| crystal | space group | system | measured | theory | remark | net spin moment [μB/atom] |
|---|---|---|---|---|---|---|
| HfVN$_{2}$ | P4/mmm, tetragonal | FM ordering | - | DFT (PBEsol) | - | 0.23 |
| CoCuInAl | P4mm | - | - | DFT (PBE) | - | 0.14 |
| NiPS3 | C2/m | +0.5% biaxial strain in the (001) plane | - | HSE06 hybrid DFT | - | 0.00 |
| Lu$_{2}$Ni$_{3}$Ge$_{5}$ | Ibam, orthorhombic | - | - | DFT (PBE) | - | 0.00 |
| CaMnO3 | Pnma | - | - | PBE+U | not the ground state | 0.60 |
| L12 FePt$_{3}$ | Pm$\bar{3}$m, cubic | - | FePt3 (disordered, Fm-3m): saturation moment per atom = 1 μB (disordered by plastic deformation, 24.9 at.% Fe) | DFT (PBE) | not the ground state | 1.05 |
| Cu$_{2}$Mn$_{2}$AsP | P4mm, tetragonal | - | - | DFT (PBEsol) | not the ground state | 0.71 |
| β-MnO$_{2}$ | P4$_{2}$/mnm, tetragonal | - | - | vdW-DF | not the ground state | 1.00 |
| La$_{2}$Mn$_{2}$N$_{3}$Cl$_{3}$ | P$\bar{6}$m2, hexagonal | - | - | RPBE | - | 0.74 |
| ZnFeNiO4 | Imma | - | - | r2SCAN meta-GGA | - | 0.17 |
| KGd3F10 | Fm-3m | - | - | PBE+U | - | 1.50 |
| Sr2MgReO6 | Fm-3m | +6.75% shear strain between [001] and [110] | - | DFT (PBE) | - | 0.10 |